compound, space group, system, theory, electronic DOS in a window of about ±0.4 eV centered on the Fermi energy [states/eV per atom]
Zr2AuC, P63/mmc, "neutral C vacancy, 32-atom cell", r2SCAN, 0.674